First-principles data

At the PBEsol level, a single Co adatom on Cu(110) (remark: the same calculation in r2SCAN+rVV10 missed its lab check on barriers) shows a hopping barrier along the easiest diffusion direction of 0.370 eV, a second-lowest directional hopping barrier for surface diffusion of 1.707 eV and an adatom–substrate atom exchange barrier of 0.280 eV.
According to PBEsol, Zr_1 on Mo(110) (remark: the same calculation in r2SCAN+rVV10 missed its lab check on barriers) has a hopping barrier along the easiest diffusion direction of 0.287 eV.